formula  case  theory  remark  surface stress along the cell's 5.06 Å edge (positive if tensile) [N/m]  surface stress perpendicular to the cell's 5.06 Å edge (positive if tensile) [N/m]  magnitude of the shear surface stress along the cell's 5.06 Å edge [N/m]
a free-standing (110) film of 6 cation layers cut from tetragonal (P42/nmc) Hf0.5Zr0.5O2  indexed on a 3.6 × 3.6 × 5.2 Å cell, Hf and Zr in alternate planes, with 1 H2O taken up on each face per 26 Å² cell  r2SCAN+rVV10  not checked against measurements; it may have no barrier to the lower form; only metastable  -0.05  1.41  0.40